First-principles data

Compound	Space group	Functional	Lowest optical phonon at the zone centre (negative if imaginary) [cm⁻¹]
CeSnO4	P4/mmm	SevenNet-l3i5 (machine-learned potential)	-165.8